First-principles data

MgGeF6·6H2O (P2_1/c) by r²SCAN+rVV10 → dNN(O–H) 0.97 Å, dNN(H–F) 1.75 Å, dNN(Ge–F) 1.80 Å, dNN(Mg–O) 2.04 Å
Rb2Ni2UTe4 (P-1) by r²SCAN+rVV10 shifted to the HSE06 gap → index of refraction at 589 nm along a principal axis tilted 26° from b 2.54, refractive index at 589 nm at 16° to the c axis 2.72, RI at 589 nm (vibration direction 16° from a) 3.10
Na3Ba2USe6 (C2/m) by HSE06 hybrid DFT → calculated energy band gap 2.13 eV
Cu6 F11 O1 (P1) by r2SCAN meta-GGA → electron effective mass m* 3.50 m₀
Ba1 Ga2 Ge2 Sr1 (P6_3/mmc) by r2SCAN meta-GGA → magnitude of e²qQ/h at the Sr site 19.6 MHz, highest pure quadrupole resonance frequency of strontium 3.26 MHz, principal component of the electric field gradient at the gallium site 1.32 ×10²¹ V/m², EFG asymmetry (Ga) 0.00, magnitude of e²qQ/h at the Ga site 5.44 MHz, highest pure quadrupole resonance frequency of gallium 2.72 MHz
Ce3 Cs3 Se8 Th1 (R-3m) by r²SCAN+rVV10 → Th 5f electron count per atom (filled states) 0.6, band center ε_5f − E_VBM of occupied Th states -2.10 eV, Se 4p electron count per atom (filled states) 4.7, band center ε_4p − E_VBM of occupied Se states -2.62 eV
Mg1 Nb2 Rh3 (P4/mmm) by r2SCAN meta-GGA → absorption cross section per unit volume of a small sphere in water from 400 to 700 nm 12 μm²/μm³, absorption cross section per unit volume of a small sphere in water from 700 to 1350 nm 5.0 μm²/μm³
F1 Mn3 O5 (C2/m) by r²SCAN+U → mean Bader effective charge QB of Mn 2.01 e, mean Bader effective charge QB of O -1.06 e, mean Bader effective charge QB of F -0.74 e
Ba3 Bi2 F12 (P1) by r2SCAN meta-GGA → mean Bader effective charge QB of Ba 1.72 e, mean Bader effective charge QB of Bi 2.26 e, mean Bader effective charge QB of F -0.81 e
Cu1 Ga2 Ti3 (Cmmm) by r2SCAN meta-GGA → titanium 3d density of states at the Fermi energy per eV per titanium atom 0.65, copper 3d density of states at the Fermi energy per eV per copper atom 0.11, gallium 4s density of states at the Fermi energy per eV per gallium atom 0.006, gallium 4p density of states at the Fermi energy per eV per gallium atom 0.20
La2Rh4InSn3 (P-4m2) by r2SCAN meta-GGA → E_f -0.78 eV per atom
Tl3La2CeS6 (C2/m) by r²SCAN+rVV10 → calculated direct gap Eg^dir 0.96 eV, calculated SOC-corrected band gap 0.88 eV